DFT results

Ru(dmpd)2 adsorbed on Ru(10-15) precovered with 5.9 CO per nm², 1.69 nm² cell, dmpd: 2,4-dimethylpentadienyl; rev-vdW-DF2 (remark: this method missed its lab check on clean surfaces; an adsorbed state may be short-lived; it binds differently on the clean surface); change in adsorption energy relative to the clean surface (positive = weaker binding): 1.15 eV
CHOH on the (110) surface of molybdenum precovered with 2.9 (CH3)3CN species per nm², 1.75 nm² cell; optB88-vdW//rev-vdW-DF2 (remark: the same calculation in rev-vdW-DF2 missed its lab check on clean surfaces; an adsorbed state may be short-lived; the clean surface's cell may differ in width); change in adsorption energy relative to the clean surface (positive = weaker binding): 0.19 eV
SiHCl3 adsorbed on the mixed cobalt/silicon-terminated (100) face of CoSi already covered with 3.4 CH2CHCH2 species per square nanometer, 1.17 nm² cell; rev-vdW-DF2 (remark: this method missed its lab check on clean surfaces; the layer rearranges into a higher form than its reference, and a lower one may exist; a pose with a barely broken bond is lower; an adsorbed state may be short-lived; it may split as it lands); change in adsorption energy relative to the clean surface (positive = weaker binding): 0.31 eV
Ni(dmap)2 adsorbed on Ni/Si-terminated NiSi(111) precovered with 5.2 Cl per nm², 1.54 nm² cell, dmap: 1-dimethylamino-2-propoxide; optB88-vdW//rev-vdW-DF2 (remark: the same calculation in rev-vdW-DF2 missed its lab check on clean surfaces; the layer rearranges into a higher form than its reference, and a lower one may exist; an adsorbed state may be short-lived; the search may have missed a lower arrangement of the layer); change in adsorption energy relative to the clean surface (positive = weaker binding): 1.90 eV
SiH3CH3 on the Si-terminated (110) surface of Mo3Si precovered with 7.4 Br/nm², 1.35 nm² cell; RPBE//rev-vdW-DF2 (remark: the same calculation in rev-vdW-DF2 missed its lab check on clean surfaces; it binds differently on the clean surface); change in adsorption energy relative to the clean surface (positive = weaker binding): 0.87 eV
Zn(C2H5)2 adsorbed on Ir(111) precovered with 2.5 Me-amd per nm², 1.61 nm² cell, Me-amd: N,N'-dimethylacetamidinate; rev-vdW-DF2 (remark: this method missed its lab check on clean surfaces; an adsorbed state may be short-lived; it may split as it lands; the clean surface's cell may differ in width); change in adsorption energy relative to the clean surface (positive = weaker binding): 0.73 eV
atomic O adsorbed on Rh(211) precovered with 1.7 acac per nm², 1.78 nm² cell, acac: acetylacetonate; rev-vdW-DF2 (remark: this method missed its lab check on clean surfaces; the clean surface's cell may differ in width); change in adsorption energy relative to the clean surface (positive = weaker binding): -0.02 eV